Computed values

Q: What does r²SCAN give for Ca2Ag5Au4 [Fmmm]?
A: The bandgap calculated with spin–orbit coupling (SOC) is 0.00 eV.

Q: What does r²SCAN give for SrZn2InSn [I4mm]?
A: The density of electronic states at εF is 0.23 per eV per atom.

Q: What does r2SCAN+rVV10 give for C10H10BrNS [P-1]?
A: The electron density-of-states effective mass is 13 m₀, the effective conduction band density of states (300 K) is 1.1e+21 cm^-3, the gap to the next-higher conduction band is 0.02 eV, the hole effective mass mp* is 26 m₀, the mh* (DOS) is 18 m₀ and the effective valence band density of states (300 K) is 1.9e+21 cm^-3.

Q: What does r²SCAN give for NpAsP [P4/nmm]?
A: The avg. Bader vol. (Np) is 19.0 Å3, the avg. Bader vol. (As) is 20.5 Å3 and the avg. Bader vol. (P) is 22.6 Å3.